amorphous HfF$_{4}$, reaction Hf* + 4 F* + 4 Hhfac(g) → Hf vacancy + Hf(hfac)4(g) + 4 HF(g) at a top Hf atom (originally bonded to 6 F), 1.39 nm² cell by ωB97M-V//r2SCAN+rVV10 (remark: r2SCAN+rVV10 missed its lab check on which materials etch; one site of one small amorphous model) -> overall reaction energy, normalised to the number of atoms removed 2.08 eV
Al4Ca (I4/mmm), Al vacancy, site of multiplicity 4 and symmetry 4mm by RPBE + dilute-defect thermodynamics (remark: the same calculation in r2SCAN missed its lab check on diffusion in compounds) -> E$_{f}$^eff (300 °C, stoichiometric) 0.60 eV, effective formation energy at 300 °C with 0.2 at.% excess Al 0.73 eV, effective formation energy at 300 °C with 0.2 at.% excess Ca 0.06 eV
90° ($\bar{7}$ $\bar{4}$ 5)/(1 $\bar{2}$ 1) asymmetric grain boundary in θ-CuAl$_{2}$ by r2SCAN meta-GGA -> largest interstitial void radius (void center to nearest nucleus) 2.24 Å
AlHf (Cmcm), point defect $\mathrm{Hf_{i}}$, having pushed one Al off its site by PBEsol + defect scattering theory (remark: not checked against measurements; less reliable, as a host atom has left its site; may depend on the cell's size) -> direction-averaged residual resistivity per atomic percent in the dilute limit 54.8 μΩ cm per at.%
HfO$_{2}$/Si(001) interface with a nearby oxygen vacancy, 6.5 Å into the amorphous HfO2 from interface 1, the upper (001) face of Si against HfO2, at a site bonded to 3 Hf by HISS (remark: one site in one model; shallow levels aren't counted; a lower structure may be missing) -> thermodynamically stable charge state with the Fermi level at the Si valence band maximum 2 e, stable defect charge at the n-type limit of the Si gap (E$_{F}$ = E$_{CBM}$) 1 e
the gas-phase abstraction ZrCl4 + CH3 → ZrCl3 + CH3Cl by transition-state theory with Eckart tunneling on PW6B95-D3(BJ)//ωB97X-D3(BJ) (remark: not checked against measurements) -> log10 of the bimolecular rate constant in cm³/(molecule·s) at 100 °C (high-pressure limit) -25.5, log10 of the bimolecular rate constant in cm³/(molecule·s) at 200 °C (high-pressure limit) -22.0, log10 of the bimolecular rate constant in cm³/(molecule·s) at 300 °C (high-pressure limit) -20.0, log10 of the bimolecular rate constant in cm³/(molecule·s) at 400 °C (high-pressure limit) -18.7
a free-standing (101) film of 8 cation layers cut from polar orthorhombic (Pca21) ZrO2, polar axis c, with 2 H2O taken up on each face per 37 Å² cell by r2SCAN on r2SCAN+rVV10 geometries (remark: the same calculation in r2SCAN+rVV10 missed its lab check; includes the effect of the field from its faces' net charge; it may have no barrier to the lower form; only metastable) -> mean H$_{2}$O uptake energy per molecule, relative to the adsorbate-free film (negative if downhill) -1.687 eV
rock-salt MgO with 4 Be for Mg in 16 formula units, one quasi-random cell, (111) film at +2% biaxial strain, space group P1, pseudocubic axes a ≤ b ≤ c by PBEsol on r2SCAN+rVV10 geometries (remark: not checked against measurements; for one orientation of the dopants) -> average BEC of Be along a 1.82 e, site-averaged b-axis Born effective charge of beryllium 1.84 e, Born effective charge along c averaged over all Be ions 1.78 e, average BEC of Mg along a 1.99 e, site-averaged b-axis Born effective charge of magnesium 1.99 e, Born effective charge along c averaged over all Mg ions 1.99 e
dissociative attachment process e + MoHF$_{3}$ → F + MoHF$_{2}$⁻ in the gas phase by ωB97M-V//ωB97X-D3(BJ) (remark: not checked against measurements) -> 0 K thermochemical limit for the reaction 3.85 eV
gas-phase protolysis Ru(EtCp)2 + N2H4 → Ru(NH2NH)(EtCp) + EtCpH, EtCpH: 1-ethylcyclopentadiene by ωB97X-D3(BJ) -> interatomic distance R(Ru-N) of the newly created bond in the first product 1.89 Å, first-product Mayer bond order for the newly created Ru–N bond 1.02, Hirshfeld partial charge on the Ru atom of the first product 0.26 e, d(H–C) of the new bond in the second product 1.11 Å, Mayer bond order of the second product's new hydrogen–carbon bond 0.92
gaseous GeO(OH)⁺, cation of: hydroxooxogermanium by ωB97M-V//ωB97X-D3(BJ) -> multiplicity of the electronic ground state 1
alpha-quartz O$_{2}$Si, $\mathrm{H_{i}}$-$\mathrm{F_{i}}$ pair, net spin 1 μB at charge +1 and 0 μB at charge 0, in a metastable form at charge 0 by HISS (remark: from an extrapolated curve; such barriers missed their lab check, and real ones can be far lower) -> classical thermal barrier for hole capture from the 1D configuration-coordinate model, starting charge state 0 0.09 eV, Marcus barrier for hole capture in charge state 0 0.10 eV
bare (0001) surface of α-Al$_{2}$O$_{3}$, reaction Al* + Hacnac(g) → Al(acnac)* + H* (on O) (acnac = 4-iminopent-2-en-2-olate) at a top Al atom (originally bonded to 3 O), 1.37 nm² cell by RPBE//r2SCAN+rVV10 (remark: not checked against measurements) -> ligand uptake energy (negative = exothermic) -1.65 eV
gas-phase DEA channel Ga(NH$_{2}$)$_{3}$ + e⁻ → Ga(NH$_{2}$)$_{2}$ + NH$_{2}$⁻ by CCSD(T)//ωB97X-D3(BJ) (remark: not checked against measurements) -> 0 K thermochemical limit for the reaction 3.16 eV
W(110) with 3.5 F per nm² on its terrace, etch step *WO2F + *F → WO2F2(g) (the W is an adatom, and takes F from the terrace), 1.13 nm² cell by r2SCAN+rVV10 (remark: other bonds change too; the saddle may be that of another motion) -> ZPVE correction to the reaction barrier -0.01 eV
zb-Al$_{0.67}$Sc$_{0.33}$N supercell with Zn substituted at 18.8% of the cation positions and 6.25% of the N positions emptied to compensate, stress-free, one quasi-random Al23Sc16Zn9N45 cell by r2SCAN+rVV10 (remark: not checked against measurements) -> relative energy (wurtzite phase = 0) 122.2 meV per formula unit
dissociation step *CoH(PF$_{2}$)(PF$_{3}$) → *CoH(PF$_{2}$) + *PF$_{3}$ on the (110) facet of CoAl terminated by both Al and Co by rev-vdW-DF2 (remark: an earlier saddle may be higher) -> TS Co···F distance (bond cleavage) 4.48 Å, ν‡ (magnitude of the imaginary frequency, fixed slab) 92 cm^-1, net Bader charge of the adsorbate at the transition state -1.43 e, E$_{ZPE}$(TS) − E$_{ZPE}$(IS) -0.04 eV
isolated neutral Na–Al atom pair, lowest electronic state found, relative to the separate atoms by scalar-relativistic r2SCAN (remark: not checked against measurements) -> V(r = 0.8 Å) 93.70 eV, V(r = 0.9 Å) 57.32 eV, V(r = 1 Å) 36.46 eV, V(r = 1.1 Å) 24.20 eV, V(r = 1.2 Å) 16.74 eV, V(r = 1.3 Å) 12.01 eV
a shorted capacitor of polar (Pca21) Hf0.5Zr0.5O2 (001) between W(110) electrodes, 8 cation planes thick, ordered alloy, bcc W strained to fit the film, abrupt single-domain model, polarization counted from cubic fluorite, with 1/2 O removed and 1/2 F added for each outermost cation at its top interface, at the bottom electrode by PBEsol with a finer k-mesh on r2SCAN+rVV10 geometries (remark: the same calculation in r2SCAN+rVV10 missed its lab check; includes any change in the interface's bonding) -> change in electron Schottky barrier height on polarization reversal (P away from minus toward the electrode) -0.22 eV
the gas-phase dissociative electron attachment e⁻ + LaCl2(SMe) → LaCl2⁻ + SMe by ωB97M-V//ωB97X-D3(BJ) (remark: not checked against measurements) -> 0 K thermochemical limit for the reaction 2.51 eV
the gas-phase ligand exchange AlH(CH3)2 + Si2H6 → AlH2(CH3) + CH3SiH2SiH3 by PBE0-D3(BJ)//ωB97X-D3(BJ) (remark: not checked against measurements) -> ΔH$_{r}$(T = 298 K) 4.5 kJ mol⁻¹
monoclinic HfO2(001) on amorphous SiO2, O atom (bonded to 2 Si at 1.69 to 1.70 Å and 1 Hf at 2.33 Å; 0.6 Å into the amorphous SiO2 from the interface) in a stack by r2SCAN ΔSCF on HSE06 geometries (remark: atoms' shifts narrowly missed their lab check; one small model of the interface; includes this model's interface dipole) -> O 1s photoemission peak shift on the binding-energy scale, measured from the mean position inside the monoclinic-phase HfO$_{2}$ 2.14 eV
regular O atom near the a-SiO$_{2}$/a-InGaZnO$_{4}$ interface (model 2), 2.1 Å into the amorphous InGaZnO4 from interface 2, total charge +1, reaction: O-H → H on another O, sought towards the channel's middle by HSE06 + transition-state theory with a kT/h prefactor (remark: one path at one site in one model; an end point may not be fully relaxed; the reactants have a lower arrangement; not checked against measurements) -> log₁₀ of the forward reaction rate (s⁻¹) including zero-point energy at 125 °C 6.2, log₁₀ of the forward reaction rate (s⁻¹) including zero-point energy at 400 °C 9.2
gaseous YCl3(PH3), name: trichloro(phosphine)yttrium by PBE0-D3(BJ)//ωB97X-D3(BJ) (remark: not checked against measurements) -> vertical ionization potential 10.43 eV, adiabatic IE 9.49 eV, VEA 0.41 eV, adiabatic electron affinity 1.01 eV, vertical detachment energy of the anion 1.44 eV